We ran HSE06 ΔSCF on r²SCAN geometries on an O atom (neighbours Ga at 1.89 Å (which has 5 O), Zn at 2.11 Å (5 O), In at 2.13 Å (6 O), In at 2.25 Å (6 O)) in a-InGaZnO4 (cooling rate 3 K/ps) (defect-free, quenched sample 8) (remark: not checked against measurements; a learned potential made the glass) and found that its ΔEB(O 1s) with respect to the pristine-film O average is 0.20 eV.